polycrystalline C11b MoSi2 interconnect line with no liner, depth-to-width ratio 2, at 295 K, specularity p = 0, grain length equal to conductor width
functional: r²SCAN + a Boltzmann-Landauer line model
remark: not checked against measurements; some of the line model's inputs missed their lab checks; the grain boundaries' resistance may depend on the cell; the grain boundaries' resistance may not be converged
total resistivity (8 nm wide trench): 454 μΩ cm
total resistivity (10 nm wide trench): 366 μΩ cm
total resistivity (15 nm wide trench): 249 μΩ cm
total resistivity (20 nm wide trench): 191 μΩ cm
total resistivity (50 nm wide trench): 85.5 μΩ cm

a polycrystalline fcc Ag interconnect line with no liner, trench twice as deep as wide, 295 K, diffuse walls, grains as long as the conductor is wide
functional: r²SCAN + a Boltzmann-Landauer line model
remark: not checked against measurements; some of the line model's inputs missed their lab checks; the grain boundaries' resistance may not be converged; the grain boundaries' resistance may depend on the cell
total resistivity (8 nm wide trench): 11.6 μΩ cm
total resistivity (10 nm wide trench): 9.67 μΩ cm
total resistivity (15 nm wide trench): 7.03 μΩ cm
total resistivity (20 nm wide trench): 5.70 μΩ cm
total resistivity (50 nm wide trench): 3.28 μΩ cm